Relaxed structures from a DFT study of TaBr5 adsorbed on Si-terminated TaSi2(10-12) precovered with 13.8 H per nm²

They can include metastable forms and reference structures, such as a clean host or a free molecule. Learned potentials proposed many of the starting structures, and made any amorphous part.

A slab (Br5H21Si60Ta28), relaxed in rev-vdW-DF2 with the first 45 atoms held:
114
Lattice="14.3049 0 0 -4.6427 10.6756 0 0 0 27.5" pbc="T T F"
Si 10.787 1.638 6
Si 6.519 2.264 6.038
Si -0.298 5.197 6
Si 9.74 5.822 6.038
Si 2.923 8.755 6
Si -1.344 9.381 6.038
Si 13.721 0.529 6.488
Si 2.636 4.087 6.488
Si 5.857 7.646 6.488
Ta 8.317 0.564 6.88
Si 4.068 1.101 6.86
Ta 11.538 4.123 6.88
Si 7.289 4.66 6.86
Ta 0.454 7.681 6.88
Si 10.509 8.218 6.86
Ta 0.257 3.004 7.31
Ta 3.478 6.563 7.31
Ta 6.698 10.121 7.31
Ta 1.67 0.107 7.74
Ta 4.891 3.665 7.74
Ta 8.112 7.224 7.74
Si 9.069 3.049 7.759
Si -2.015 6.607 7.759
Si 1.205 10.166 7.759
Si 12.182 1.921 8.132
Si 1.098 5.48 8.132
Si 4.319 9.038 8.132
Si 6.761 2.045 8.581
Si 2.493 2.671 8.62
Si 9.981 5.604 8.581
Si 5.714 6.229 8.62
Si -1.103 9.162 8.581
Si 8.935 9.788 8.62
Si 9.695 0.936 9.069
Si -1.389 4.494 9.069
Si 1.831 8.053 9.069
Si 0.042 1.508 9.442
Si 3.263 5.067 9.442
Si 6.483 8.625 9.442
Ta 4.291 0.971 9.461
Ta 7.512 4.53 9.461
Ta 10.733 8.088 9.461
Ta 10.536 3.411 9.891
Ta -0.548 6.97 9.891
Ta 2.672 10.528 9.891
Ta 11.948 0.501 10.301
Si 5.044 3.487 10.323
Ta 0.877 4.069 10.315
Si 8.256 6.997 10.328
Ta 4.083 7.638 10.295
Si -2.812 10.612 10.317
Si 8.19 2.288 10.705
Si 11.406 5.835 10.665
Si 0.318 9.402 10.676
Si 12.776 3.061 11.136
Si 1.706 6.635 11.157
Si 9.213 9.611 11.22
Si 4.932 10.164 11.157
Si 5.921 6.051 11.316
Si 2.71 2.498 11.488
Si 8.949 4.889 11.614
Si 5.676 1.364 11.672
Si -2.208 8.466 11.668
Ta 3.487 5.005 12.046
Ta 6.795 8.514 12.019
Ta 0.253 1.418 12.05
Si 10.354 1.91 12.091
Si -0.705 5.436 12.101
Si 2.549 8.977 12.096
Ta 3.4 0.148 12.428
Ta 6.627 3.757 12.369
Ta 9.708 7.344 12.503
Ta 11.192 4.416 12.84
Si 12.082 0.406 12.937
Ta 7.942 0.848 12.876
Si 4.345 7.513 12.937
Ta 0.07 7.964 12.876
Si 1.026 3.954 12.974
H 8.275 8.42 13.315
Si 4.35 3.007 13.445
Si 7.284 6.138 13.426
Si -3.685 10.023 13.4
Si -2.283 6.742 13.504
Si 1.007 10.294 13.495
Si 13.038 2.817 13.697
H 0.752 1.094 13.779
H 3.855 4.642 13.81
Si 1.86 6.237 13.795
Si 5.192 9.873 13.778
H 8.874 6.346 13.927
H -2.125 10.226 13.992
H 4.304 0.516 14.081
Si 8.459 3.251 14.104
H 5.929 3.55 14.079
H 9.971 3.838 14.249
H 10.668 7.556 14.161
H 8.853 1.614 14.37
H 11.8 5.358 14.445
H -1.194 7.523 14.428
H 0.875 8.854 14.41
H 6.713 0.407 14.452
H 3.938 2.65 14.833
H 6.739 6.484 14.784
H -4.154 9.756 14.792
H -0.945 2.45 15.202
H 2.219 6.022 15.242
H 5.509 9.566 15.221
H 8.247 3.512 15.569
Br 1.534 1.844 16.495
Br 12.871 0.001 16.679
Br -0.322 4.791 16.838
Br 11.07 2.92 17.037
Ta -0.81 2.364 17.192
Br -0.544 2.225 19.599

A slab (Br5H21Si60Ta28), relaxed in rev-vdW-DF2 with the first 45 atoms held:
114
Lattice="14.3049 0 0 -4.6427 10.6756 0 0 0 27.5" pbc="T T F"
Si 10.787 1.638 6
Si 6.519 2.264 6.038
Si -0.298 5.197 6
Si 9.74 5.822 6.038
Si 2.923 8.755 6
Si -1.344 9.381 6.038
Si 13.721 0.529 6.488
Si 2.636 4.087 6.488
Si 5.857 7.646 6.488
Ta 8.317 0.564 6.88
Si 4.068 1.101 6.86
Ta 11.538 4.123 6.88
Si 7.289 4.66 6.86
Ta 0.454 7.681 6.88
Si 10.509 8.218 6.86
Ta 0.257 3.004 7.31
Ta 3.478 6.563 7.31
Ta 6.698 10.121 7.31
Ta 1.67 0.107 7.74
Ta 4.891 3.665 7.74
Ta 8.112 7.224 7.74
Si 9.069 3.049 7.759
Si -2.015 6.607 7.759
Si 1.205 10.166 7.759
Si 12.182 1.921 8.132
Si 1.098 5.48 8.132
Si 4.319 9.038 8.132
Si 6.761 2.045 8.581
Si 2.493 2.671 8.62
Si 9.981 5.604 8.581
Si 5.714 6.229 8.62
Si -1.103 9.162 8.581
Si 8.935 9.788 8.62
Si 9.695 0.936 9.069
Si -1.389 4.494 9.069
Si 1.831 8.053 9.069
Si 0.042 1.508 9.442
Si 3.263 5.067 9.442
Si 6.483 8.625 9.442
Ta 4.291 0.971 9.461
Ta 7.512 4.53 9.461
Ta 10.733 8.088 9.461
Ta 10.536 3.411 9.891
Ta -0.548 6.97 9.891
Ta 2.672 10.528 9.891
Ta 11.95 0.515 10.303
Si 5.051 3.497 10.317
Ta 0.858 4.058 10.297
Si 8.252 7.038 10.325
Ta 4.083 7.628 10.306
Si -2.822 10.557 10.323
Si 8.173 2.287 10.672
Si 11.412 5.847 10.706
Si 0.317 9.401 10.655
Si 2.779 2.491 11.214
Si 12.798 3.064 11.156
Si 1.682 6.606 11.207
Si 4.934 10.194 11.198
Si 9.167 9.598 11.258
Si 5.928 6.059 11.462
Si -2.139 8.45 11.601
Si 5.653 1.355 11.672
Si 8.908 4.918 11.668
Ta 0.371 1.409 12.011
Ta 3.47 4.968 12.045
Si 10.385 1.85 12.091
Si -0.728 5.484 12.105
Ta 6.722 8.562 12.062
Si 2.488 8.988 12.071
Ta 6.631 3.72 12.428
Ta 9.838 7.322 12.358
Ta 3.276 0.223 12.493
Ta 0.08 7.98 12.817
Si 12.336 0.626 12.898
Ta 7.908 0.836 12.868
Si 1.016 3.965 12.929
Ta 11.167 4.416 12.881
Si 4.181 7.384 12.949
H 1.846 1.313 13.304
Si 4.209 2.893 13.384
Si 7.592 6.502 13.423
Si -3.804 9.712 13.405
Si 8.875 3.155 13.503
H 7.381 9.837 13.502
Si 0.921 10.29 13.505
Si -1.159 2.896 13.817
H 3.94 4.582 13.769
H 6.897 8.032 13.814
Si 4.755 9.523 13.802
Si 1.842 6.251 13.872
H -2.22 9.903 13.912
H 5.756 3.151 13.996
H 7.531 4.038 14.089
Si -2.652 6.835 14.098
H 9.152 7.149 14.067
H 4.214 0.418 14.165
H -1.16 7.467 14.231
H 6.649 0.406 14.419
H 8.732 1.708 14.41
H -2.254 5.204 14.38
H 0.712 8.904 14.426
H 9.939 3.943 14.456
H 3.769 2.591 14.776
H 7.25 6.146 14.83
H -4.36 10.05 14.761
H -0.864 2.519 15.245
H 5.312 9.441 15.2
H -2.876 7.105 15.557
Br 4.641 5.73 16.113
Br 1.792 3.616 16.36
Br 2.553 8.525 16.553
Ta 2.23 6.046 16.761
Br -0.23 6.402 16.873
Br 2.673 5.884 19.17

A slab (Br5H21Si60Ta28), relaxed in rev-vdW-DF2 with the first 45 atoms held:
114
Lattice="14.3049 0 0 -4.6427 10.6756 0 0 0 27.5" pbc="T T F"
Si 10.787 1.638 6
Si 6.519 2.264 6.038
Si -0.298 5.197 6
Si 9.74 5.822 6.038
Si 2.923 8.755 6
Si -1.344 9.381 6.038
Si 13.721 0.529 6.488
Si 2.636 4.087 6.488
Si 5.857 7.646 6.488
Ta 8.317 0.564 6.88
Si 4.068 1.101 6.86
Ta 11.538 4.123 6.88
Si 7.289 4.66 6.86
Ta 0.454 7.681 6.88
Si 10.509 8.218 6.86
Ta 0.257 3.004 7.31
Ta 3.478 6.563 7.31
Ta 6.698 10.121 7.31
Ta 1.67 0.107 7.74
Ta 4.891 3.665 7.74
Ta 8.112 7.224 7.74
Si 9.069 3.049 7.759
Si -2.015 6.607 7.759
Si 1.205 10.166 7.759
Si 12.182 1.921 8.132
Si 1.098 5.48 8.132
Si 4.319 9.038 8.132
Si 6.761 2.045 8.581
Si 2.493 2.671 8.62
Si 9.981 5.604 8.581
Si 5.714 6.229 8.62
Si -1.103 9.162 8.581
Si 8.935 9.788 8.62
Si 9.695 0.936 9.069
Si -1.389 4.494 9.069
Si 1.831 8.053 9.069
Si 0.042 1.508 9.442
Si 3.263 5.067 9.442
Si 6.483 8.625 9.442
Ta 4.291 0.971 9.461
Ta 7.512 4.53 9.461
Ta 10.733 8.088 9.461
Ta 10.536 3.411 9.891
Ta -0.548 6.97 9.891
Ta 2.672 10.528 9.891
Ta 11.95 0.505 10.304
Si 5.046 3.488 10.325
Ta 0.876 4.069 10.309
Si 8.257 6.994 10.329
Ta 4.084 7.636 10.296
Si -2.816 10.611 10.32
Si 8.192 2.288 10.707
Si 11.402 5.835 10.666
Si 0.317 9.405 10.674
Si 4.933 10.162 11.13
Si 12.778 3.067 11.156
Si 1.706 6.634 11.152
Si 9.21 9.61 11.219
Si 5.922 6.046 11.319
Si 2.713 2.496 11.477
Si 8.953 4.884 11.622
Si 5.668 1.364 11.669
Si -2.201 8.464 11.658
Ta 0.256 1.419 12.049
Ta 3.483 5.003 12.049
Ta 6.788 8.511 12.022
Si 10.359 1.909 12.095
Si -0.706 5.436 12.095
Si 2.549 8.981 12.099
Ta 3.393 0.147 12.429
Ta 6.63 3.751 12.375
Ta 9.717 7.344 12.503
Ta 11.208 4.415 12.843
Si 12.108 0.436 12.939
Ta 7.934 0.851 12.87
Ta 0.072 7.967 12.87
Si 1.026 3.959 12.954
Si 4.328 7.498 12.953
H 8.275 8.406 13.309
Si 4.345 3.01 13.448
Si 7.303 6.138 13.414
Si -3.717 10.017 13.413
Si -2.278 6.743 13.497
Si 1.001 10.3 13.495
Si 5.186 9.9 13.667
H 0.782 1.11 13.771
Si -1.189 2.863 13.817
H 3.857 4.649 13.812
Si 1.862 6.25 13.791
H 8.889 6.356 13.933
H -2.143 10.18 13.976
H 4.294 0.514 14.083
Si 8.459 3.244 14.124
H 5.922 3.546 14.088
H 10.678 7.582 14.154
H 9.988 3.798 14.254
H 6.693 0.441 14.434
H 8.846 1.614 14.369
H 11.831 5.351 14.447
H -1.188 7.522 14.422
H 0.876 8.861 14.407
H 3.913 2.651 14.832
H 6.749 6.47 14.768
H -4.191 9.803 14.815
H 2.174 5.998 15.245
H 5.485 9.537 15.176
H -0.858 2.57 15.259
H 8.254 3.496 15.591
Br 7.918 8.754 16.509
Br 10.965 1.177 16.708
Br 4.8 7.193 16.688
Br 3.258 10.265 17.06
Ta 5.634 9.496 17.175
Br 5.895 9.401 19.584

A slab (Br5H21Si60Ta28), relaxed in rev-vdW-DF2 with the first 45 atoms held:
114
Lattice="14.3049 0 0 -4.6427 10.6756 0 0 0 27.5" pbc="T T F"
Si 10.787 1.638 6
Si 6.519 2.264 6.038
Si -0.298 5.197 6
Si 9.74 5.822 6.038
Si 2.923 8.755 6
Si -1.344 9.381 6.038
Si 13.721 0.529 6.488
Si 2.636 4.087 6.488
Si 5.857 7.646 6.488
Ta 8.317 0.564 6.88
Si 4.068 1.101 6.86
Ta 11.538 4.123 6.88
Si 7.289 4.66 6.86
Ta 0.454 7.681 6.88
Si 10.509 8.218 6.86
Ta 0.257 3.004 7.31
Ta 3.478 6.563 7.31
Ta 6.698 10.121 7.31
Ta 1.67 0.107 7.74
Ta 4.891 3.665 7.74
Ta 8.112 7.224 7.74
Si 9.069 3.049 7.759
Si -2.015 6.607 7.759
Si 1.205 10.166 7.759
Si 12.182 1.921 8.132
Si 1.098 5.48 8.132
Si 4.319 9.038 8.132
Si 6.761 2.045 8.581
Si 2.493 2.671 8.62
Si 9.981 5.604 8.581
Si 5.714 6.229 8.62
Si -1.103 9.162 8.581
Si 8.935 9.788 8.62
Si 9.695 0.936 9.069
Si -1.389 4.494 9.069
Si 1.831 8.053 9.069
Si 0.042 1.508 9.442
Si 3.263 5.067 9.442
Si 6.483 8.625 9.442
Ta 4.291 0.971 9.461
Ta 7.512 4.53 9.461
Ta 10.733 8.088 9.461
Ta 10.536 3.411 9.891
Ta -0.548 6.97 9.891
Ta 2.672 10.528 9.891
Ta 11.957 0.502 10.306
Si 5.04 3.443 10.329
Ta 0.863 4.076 10.297
Si 8.262 7.051 10.32
Ta 4.075 7.616 10.292
Si -2.82 10.599 10.315
Si 8.176 2.284 10.658
Si 11.402 5.84 10.676
Si 0.326 9.409 10.703
Si 12.784 3.076 11.145
Si 1.709 6.6 11.149
Si 5.99 6.06 11.234
Si 4.916 10.183 11.247
Si 2.708 2.494 11.312
Si 9.182 9.598 11.385
Si 5.717 1.333 11.603
Si 8.881 4.905 11.679
Si -2.169 8.48 11.655
Ta 0.293 1.451 12.03
Ta 3.561 4.961 12.033
Si 10.356 1.858 12.116
Si -0.687 5.428 12.078
Ta 6.715 8.543 12.053
Si 2.504 9.034 12.097
Ta 3.396 0.196 12.358
Ta 9.85 7.281 12.426
Ta 6.493 3.786 12.5
Ta 7.93 0.863 12.817
Si 12.257 0.613 12.914
Si 1.086 3.949 12.935
Ta 11.17 4.414 12.883
Si 4.193 7.416 12.918
Ta 0.089 7.962 12.869
H 5.032 4.821 13.326
Si 4.061 2.566 13.425
Si 7.455 6.434 13.382
Si -3.555 10.097 13.417
Si 8.796 3.163 13.519
Si -2.206 6.744 13.496
H 7.277 9.846 13.528
H 0.744 1.117 13.773
Si -1.168 2.893 13.818
Si 1.854 6.222 13.791
H 6.931 8.011 13.795
H 5.647 2.77 13.918
Si 4.722 9.541 13.899
H 8.988 6.754 14.011
H 10.761 7.653 14.071
Si 0.545 10.372 14.114
H -1.966 10.545 14.052
H 6.667 0.345 14.223
H 7.443 3.948 14.177
H 8.57 1.772 14.439
H 9.898 3.929 14.432
H 11.935 5.326 14.426
H -1.14 7.531 14.445
H 0.981 8.74 14.365
H 3.494 2.951 14.763
H 7.033 6.09 14.773
H -4.001 9.8 14.81
H 2.215 5.961 15.232
H -0.851 2.575 15.257
H 0.321 10.611 15.578
Br 10.6 1.07 16.341
Br 4.863 6.931 16.347
Br 7.812 8.818 16.255
Ta 5.403 9.337 16.745
Br 2.964 9.868 16.88
Br 5.677 9.289 19.183

A slab (Br5H21Si60Ta28), relaxed in rev-vdW-DF2 with the first 45 atoms held:
114
Lattice="14.3049 0 0 -4.6427 10.6756 0 0 0 27.5" pbc="T T F"
Si 10.787 1.638 6
Si 6.519 2.264 6.038
Si -0.298 5.197 6
Si 9.74 5.822 6.038
Si 2.923 8.755 6
Si -1.344 9.381 6.038
Si 13.721 0.529 6.488
Si 2.636 4.087 6.488
Si 5.857 7.646 6.488
Ta 8.317 0.564 6.88
Si 4.068 1.101 6.86
Ta 11.538 4.123 6.88
Si 7.289 4.66 6.86
Ta 0.454 7.681 6.88
Si 10.509 8.218 6.86
Ta 0.257 3.004 7.31
Ta 3.478 6.563 7.31
Ta 6.698 10.121 7.31
Ta 1.67 0.107 7.74
Ta 4.891 3.665 7.74
Ta 8.112 7.224 7.74
Si 9.069 3.049 7.759
Si -2.015 6.607 7.759
Si 1.205 10.166 7.759
Si 12.182 1.921 8.132
Si 1.098 5.48 8.132
Si 4.319 9.038 8.132
Si 6.761 2.045 8.581
Si 2.493 2.671 8.62
Si 9.981 5.604 8.581
Si 5.714 6.229 8.62
Si -1.103 9.162 8.581
Si 8.935 9.788 8.62
Si 9.695 0.936 9.069
Si -1.389 4.494 9.069
Si 1.831 8.053 9.069
Si 0.042 1.508 9.442
Si 3.263 5.067 9.442
Si 6.483 8.625 9.442
Ta 4.291 0.971 9.461
Ta 7.512 4.53 9.461
Ta 10.733 8.088 9.461
Ta 10.536 3.411 9.891
Ta -0.548 6.97 9.891
Ta 2.672 10.528 9.891
Ta 11.94 0.515 10.294
Si 5.05 3.485 10.322
Ta 0.872 4.073 10.295
Si 8.257 6.996 10.329
Si -2.807 10.594 10.316
Ta 4.084 7.635 10.364
Si 8.184 2.288 10.71
Si 11.411 5.84 10.664
Si 0.312 9.413 10.686
Si 12.769 3.07 11.138
Si 1.674 6.634 11.14
Si 9.211 9.612 11.133
Si 4.921 10.157 11.194
Si 5.919 6.071 11.348
Si 2.704 2.461 11.421
Si 8.951 4.895 11.622
Si -2.179 8.47 11.625
Si 5.673 1.359 11.69
Ta 0.261 1.407 12.009
Ta 3.439 4.967 12.017
Ta 6.838 8.576 12.012
Si 10.352 1.948 12.083
Si -0.712 5.439 12.095
Si 2.526 9.016 12.129
Ta 6.636 3.762 12.368
Ta 3.356 0.157 12.466
Ta 9.732 7.426 12.515
Si 12.138 0.462 12.888
Ta 7.965 0.858 12.899
Si 1.064 3.908 12.922
Ta 11.179 4.443 12.879
Ta 0.056 7.959 12.862
Si 3.856 7.256 13.113
H 8.321 8.518 13.307
Si -3.72 9.973 13.349
Si 4.34 2.982 13.401
Si 7.304 6.199 13.404
Si -2.266 6.769 13.487
Si 0.98 10.315 13.528
Si 13.011 2.792 13.595
H 5.903 8.624 13.646
H 3.96 4.682 13.747
Si 1.688 6.128 13.824
H 8.882 6.426 13.94
H -2.132 9.947 13.935
Si 5.466 10.236 13.889
Si 8.439 3.292 14.123
H 5.915 3.532 14.066
H 10.705 7.696 14.135
H 4.281 0.479 14.15
H 9.961 3.876 14.287
H 8.83 1.655 14.399
H -1.164 7.511 14.418
H 0.829 8.886 14.418
H 6.718 0.411 14.467
H 11.764 5.429 14.473
H 4.446 7.511 14.467
H 3.938 2.667 14.799
H 6.723 6.482 14.759
H -4.236 10.069 14.862
H 2.014 5.842 15.273
H 5.752 10.012 15.354
H 8.239 3.536 15.594
Br 1.995 1.415 16.316
Br 12.856 1.387 16.282
Br 8.302 8.576 16.512
Br -2.505 8.634 16.905
Ta -4.312 10.342 16.901
Br -4.505 10.667 19.299

A slab (Br5H21Si60Ta28), relaxed in rev-vdW-DF2 with the first 45 atoms held:
114
Lattice="14.3049 0 0 -4.6427 10.6756 0 0 0 27.5" pbc="T T F"
Si 10.787 1.638 6
Si 6.519 2.264 6.038
Si -0.298 5.197 6
Si 9.74 5.822 6.038
Si 2.923 8.755 6
Si -1.344 9.381 6.038
Si 13.721 0.529 6.488
Si 2.636 4.087 6.488
Si 5.857 7.646 6.488
Ta 8.317 0.564 6.88
Si 4.068 1.101 6.86
Ta 11.538 4.123 6.88
Si 7.289 4.66 6.86
Ta 0.454 7.681 6.88
Si 10.509 8.218 6.86
Ta 0.257 3.004 7.31
Ta 3.478 6.563 7.31
Ta 6.698 10.121 7.31
Ta 1.67 0.107 7.74
Ta 4.891 3.665 7.74
Ta 8.112 7.224 7.74
Si 9.069 3.049 7.759
Si -2.015 6.607 7.759
Si 1.205 10.166 7.759
Si 12.182 1.921 8.132
Si 1.098 5.48 8.132
Si 4.319 9.038 8.132
Si 6.761 2.045 8.581
Si 2.493 2.671 8.62
Si 9.981 5.604 8.581
Si 5.714 6.229 8.62
Si -1.103 9.162 8.581
Si 8.935 9.788 8.62
Si 9.695 0.936 9.069
Si -1.389 4.494 9.069
Si 1.831 8.053 9.069
Si 0.042 1.508 9.442
Si 3.263 5.067 9.442
Si 6.483 8.625 9.442
Ta 4.291 0.971 9.461
Ta 7.512 4.53 9.461
Ta 10.733 8.088 9.461
Ta 10.536 3.411 9.891
Ta -0.548 6.97 9.891
Ta 2.672 10.528 9.891
Ta 11.943 0.507 10.299
Si 5.048 3.488 10.326
Ta 0.878 4.067 10.31
Si 8.253 6.99 10.335
Ta 4.083 7.64 10.296
Si -2.819 10.606 10.325
Si 8.192 2.289 10.71
Si 11.402 5.838 10.662
Si 0.321 9.406 10.675
Si 1.709 6.633 11.147
Si 12.778 3.06 11.155
Si 9.192 9.606 11.18
Si 4.933 10.172 11.157
Si 5.921 6.05 11.322
Si 2.704 2.488 11.492
Si 8.95 4.888 11.621
Si -2.18 8.457 11.64
Si 5.666 1.364 11.679
Ta 3.48 4.998 12.049
Ta 6.782 8.513 12.015
Ta 0.245 1.397 12.063
Si 10.36 1.91 12.1
Si -0.702 5.428 12.089
Si 2.547 8.985 12.097
Ta 3.389 0.138 12.433
Ta 6.631 3.757 12.379
Ta 9.727 7.374 12.509
Ta 11.2 4.426 12.837
Si 12.098 0.415 12.932
Ta 7.934 0.853 12.877
Si 4.332 7.517 12.936
Ta 0.083 7.958 12.867
Si 1.039 3.965 12.96
H 8.281 8.439 13.31
Si 4.354 3.012 13.449
Si 7.294 6.153 13.427
Si -3.722 9.965 13.383
Si -2.259 6.74 13.492
Si 0.997 10.297 13.503
H 0.758 1.076 13.787
Si -1.163 2.916 13.796
H 3.861 4.649 13.812
Si 1.914 6.292 13.795
Si 5.196 9.883 13.765
H 8.879 6.368 13.924
H -2.16 10.128 13.962
H 4.288 0.498 14.097
Si 8.472 3.249 14.109
H 5.927 3.57 14.091
H 10.711 7.619 14.136
H 10.002 3.806 14.255
H 8.852 1.608 14.371
H 11.831 5.348 14.442
H -1.153 7.487 14.409
H 0.867 8.864 14.409
H 6.708 0.416 14.454
H 3.934 2.642 14.832
H 6.746 6.495 14.784
H -4.132 9.833 14.902
H 2.23 6.034 15.249
H 5.49 9.56 15.209
H -0.869 2.662 15.25
H 8.272 3.507 15.578
Br 12.577 0.24 16.542
Br 1.536 1.533 16.465
Br 9.27 7.715 16.721
Br -1.829 9.005 16.789
Ta -4.114 10.008 17.034
Br -4.169 10.172 19.445

A slab (Br5H21Si60Ta28), relaxed in rev-vdW-DF2 with the first 45 atoms held:
114
Lattice="14.3049 0 0 -4.6427 10.6756 0 0 0 27.5" pbc="T T F"
Si 10.787 1.638 6
Si 6.519 2.264 6.038
Si -0.298 5.197 6
Si 9.74 5.822 6.038
Si 2.923 8.755 6
Si -1.344 9.381 6.038
Si 13.721 0.529 6.488
Si 2.636 4.087 6.488
Si 5.857 7.646 6.488
Ta 8.317 0.564 6.88
Si 4.068 1.101 6.86
Ta 11.538 4.123 6.88
Si 7.289 4.66 6.86
Ta 0.454 7.681 6.88
Si 10.509 8.218 6.86
Ta 0.257 3.004 7.31
Ta 3.478 6.563 7.31
Ta 6.698 10.121 7.31
Ta 1.67 0.107 7.74
Ta 4.891 3.665 7.74
Ta 8.112 7.224 7.74
Si 9.069 3.049 7.759
Si -2.015 6.607 7.759
Si 1.205 10.166 7.759
Si 12.182 1.921 8.132
Si 1.098 5.48 8.132
Si 4.319 9.038 8.132
Si 6.761 2.045 8.581
Si 2.493 2.671 8.62
Si 9.981 5.604 8.581
Si 5.714 6.229 8.62
Si -1.103 9.162 8.581
Si 8.935 9.788 8.62
Si 9.695 0.936 9.069
Si -1.389 4.494 9.069
Si 1.831 8.053 9.069
Si 0.042 1.508 9.442
Si 3.263 5.067 9.442
Si 6.483 8.625 9.442
Ta 4.291 0.971 9.461
Ta 7.512 4.53 9.461
Ta 10.733 8.088 9.461
Ta 10.536 3.411 9.891
Ta -0.548 6.97 9.891
Ta 2.672 10.528 9.891
Ta 0.85 4.043 10.248
Ta 11.954 0.532 10.308
Si 5.03 3.464 10.329
Si 8.259 6.997 10.311
Si -2.838 10.589 10.321
Ta 4.09 7.632 10.37
Si 8.171 2.278 10.711
Si 11.403 5.853 10.688
Si 0.277 9.415 10.682
Si 2.818 2.501 11.123
Si 12.773 3.064 11.122
Si 4.955 10.199 11.101
Si 5.971 6.043 11.164
Si 1.717 6.594 11.216
Si 9.217 9.609 11.157
Si 5.712 1.325 11.736
Si 8.938 4.88 11.711
Si -2.183 8.479 11.654
Si 10.353 1.939 12.047
Ta 6.812 8.542 12.033
Si 2.379 9.04 12.041
Ta 0.235 1.39 12.077
Si -0.677 5.441 12.101
Ta 3.423 4.819 12.165
Ta 3.29 0.258 12.426
Ta 6.542 3.814 12.4
Ta 9.76 7.386 12.466
H 1.978 1.657 12.776
Si 1.024 3.923 12.83
Ta 8.021 0.752 12.892
Ta 11.192 4.438 12.86
Ta 0.063 7.949 12.864
Si 12.182 0.586 12.964
Si 4.37 8.145 12.993
H 8.423 8.623 13.162
H 5.136 4.819 13.252
Si 7.42 6.266 13.383
Si -2.224 6.772 13.43
Si -3.772 9.954 13.44
Si 4.424 2.634 13.559
Si 8.675 3.24 13.628
Si -1.085 3.051 13.681
H 3.209 3.708 13.714
H 6.587 7.712 13.671
Si 5.544 10.143 13.67
Si 0.829 10.315 13.725
H 0.47 1.117 13.841
H 3.032 5.776 13.821
H 3.341 1.347 13.93
H 8.943 6.667 13.998
H -2.176 10.195 13.972
H 10.719 7.666 14.08
H 7.041 3.646 14.213
H 4.233 7.474 14.317
Si 1.65 6.453 14.398
H -1.188 7.567 14.405
H 0.78 8.736 14.393
H 7.051 6.074 14.831
H -4.205 9.823 14.871
Ta 10.364 1.993 15.008
H 4.702 2.628 15.034
H 5.433 0.178 15.123
H 1.065 5.311 15.191
H 2.48 7.175 15.436
Br 7.89 1.033 15.503
Br 10.689 4.65 15.467
Br 13.092 2.279 15.924
Br 6.114 9.973 15.943
Br 10.131 2.231 17.589
